Computed values

Task: estimate the LAK result for Ag3Se2 (space group P-421m).
Answer: density of states within about 0.2 eV of the Fermi level 0.890 states/eV per atom